First-principles data

C₁₀H₆N₈ (space group P2₁/c, monoclinic)
functional: r²SCAN+rVV10
ΔHf: 0.2 eV per atom

AuNiSr₂P₂ (space group P6̄m2, hexagonal)
functional: r2SCAN
ΔHf: -1.0 eV per atom

BiNaSi₂O₆ (space group C2/c, monoclinic)
functional: r2SCAN
ΔHf: -2.5 eV per atom

Cs2Ce2VSe6 (space group C2/m)
functional: r²SCAN+rVV10
ΔHf: -1.6 eV per atom

Nb₂MnCaN₄ (space group Cmcm, orthorhombic)
functional: r2SCAN
ΔHf: -1.1 eV per atom

La2SbSe (space group P4/mmm)
functional: r²SCAN+rVV10
ΔHf: -1.9 eV per atom

Mg3Ag6In2 (space group C2/m)
functional: r2SCAN
ΔHf: -0.1 eV per atom

Ti₃YBa₂O₈ (space group P4/mmm, tetragonal)
functional: r²SCAN+U
ΔHf: -3.3 eV per atom

Cu2MgAlS4 (space group I-42m)
functional: r2SCAN
ΔHf: -0.9 eV per atom

RaEuCuFeO5 (space group P4mm)
functional: r²SCAN+U
ΔHf: -2.3 eV per atom

C₁₈H₃₀O₂ (space group P1̄, triclinic)
functional: r²SCAN+rVV10
ΔHf: -0.2 eV per atom

SrMgAuZn2 (space group Imm2)
functional: r2SCAN
ΔHf: -0.4 eV per atom

Tl3AcAs2O6 (space group P-3m1)
functional: r2SCAN
ΔHf: -1.7 eV per atom

NaAc2PaSe6 (space group R3)
functional: r²SCAN+rVV10
ΔHf: -1.9 eV per atom

AgPd₂Mn (space group P4/mmm, tetragonal)
functional: r2SCAN
ΔHf: -0.3 eV per atom

AcCdKCl₆ (space group P3̄1c, trigonal)
functional: r²SCAN+rVV10
ΔHf: -2.2 eV per atom

In₂ScKCl₆ (space group R3̄, rhombohedral)
functional: r²SCAN+rVV10
ΔHf: -1.9 eV per atom

Ca₃Sr₅Si₄ (space group Pm, monoclinic)
functional: r2SCAN
ΔHf: -0.5 eV per atom

Cu₂BiKCl₆ (space group R3̄, rhombohedral)
functional: r²SCAN+rVV10
ΔHf: -1.2 eV per atom

MnRh2Te2Se2 (space group C2/m)
functional: r2SCAN
ΔHf: -0.6 eV per atom

Zn₅CuSc₆ (space group Cmmm, orthorhombic)
functional: r2SCAN
ΔHf: -0.4 eV per atom

Co₃Mn (space group P6̄m2, hexagonal)
functional: r2SCAN
ΔHf: 0.1 eV per atom

InMg₂Ba₅ (space group Pbam, orthorhombic)
functional: r2SCAN
ΔHf: -0.2 eV per atom

Zn₆AuPt₅ (space group Cmmm, orthorhombic)
functional: r2SCAN
ΔHf: -0.6 eV per atom